{"formula": "Ga2SnTe", "sg": "I-42d, no. 122", "xc": "AMSET without the carriers' screening of phonons (r²SCAN's bands fitted to HSE06's, with spin-orbit coupling)", "S (AMSET, n_e = 10¹⁹ cm⁻³, T = 600 K) [μV K⁻¹]": -151, "inverse electron lifetime due to polar phonons in the impurity-free crystal at 600 K [per ps]": 8.2, "polar optical phonon (POP) fraction of intrinsic electron scattering at 600 K [%]": 82, "n-type electrical conductivity from AMSET at a carrier density of 10¹⁹ cm⁻³ and T = 600 K [S/cm]": 1139}
{"formula": "chalcopyrite cadmium silicon arsenide", "sg": "I-42d, no. 122", "xc": "AMSET without the carriers' screening of phonons (r²SCAN's bands fitted to HSE06's, with spin-orbit coupling)", "S (AMSET, n_e = 10¹⁹ cm⁻³, T = 600 K) [μV K⁻¹]": -288, "inverse electron lifetime due to polar phonons in the impurity-free crystal at 600 K [per ps]": 34.4, "polar optical phonon (POP) fraction of intrinsic electron scattering at 600 K [%]": 90, "n-type electrical conductivity from AMSET at a carrier density of 10¹⁹ cm⁻³ and T = 600 K [S/cm]": 160}